Compound & Symmetry & System & Functional & avg. 1NN radial relaxation around the defect (+ outward, − inward) [Å] & Maximum change in position of a host atom [Å] \\
\hline
C15 ZrZn$_{2}$ & Fd-3m & neutral Zr vacancy defect ($\mathrm{Vac_{Zr}}$), 24 atoms/cell & PBE & -0.023 & 0.207 \\